| Compound | Space group | Case | Functional | Remark | net magnetization [μ_B/atom] |
|---|---|---|---|---|---|
| copper(II) niobate | P1̄, #2 | - | r2SCAN+D3(BJ) | not the ground state | 0.11 |
| NbCrTe₅ | P2₁/m, #11 | (010) surface, 9.6 Å film | DFT (PBEsol) | - | 0.38 |
| MnS5F | P1 | sheet, 1 layer | DFT (LDA) | - | 0.51 |
| AuCu3-type Pu₃Ga | - | (311) surface, 5.4 Å film | DFT (PBEsol) | not the ground state | 4.29 |
| V2Cr2GaSe8 | Imm2 | - | HSEsol | - | 0.69 |
| iron tetranitride | P1̄, #2 | (110) surface, 3.6 Å film | DFT (r2SCAN) | - | 0.40 |
| Co₂Ni₈Zn | C2/m, #12 | (100) surface, 18.2 Å film | DFT (PBEsol) | - | 0.71 |
| VRh₂Ga | I4/mmm, #139 | - | r2SCAN+D3(BJ)-ATM | - | 0.22 |
| Ba₄FeCuO₄F₄ | Cmmm, #65 | - | DFT (r2SCAN) | - | 0.21 |
| Ti2ZrMoSe3S5 | Cm | - | vdW-DF-C09 | - | 0.09 |
| Ba₂UMnS₂O₄ | I4/mmm, #139 | - | DFT (PBEsol) | - | 0.50 |
| MnPd4 | I4/m | - | hybrid DFT (HSE06) | not the ground state | 1.10 |
| FeCoNi₃ | Cmcm, #63 | (001) surface, 13.9 Å film | DFT (LDA) | - | 1.26 |
| MnFe₂PtNi₄ | Amm2, #38 | - | DFT (PBEsol) | - | 1.42 |
| VNi | P4/nmm, #129 | (001) surface, 10.8 Å film | WC | - | 0.44 |
| orthorhombic perovskite neodymium scandium oxide | - | - | hybrid DFT (HSE06) | - | 0.60 |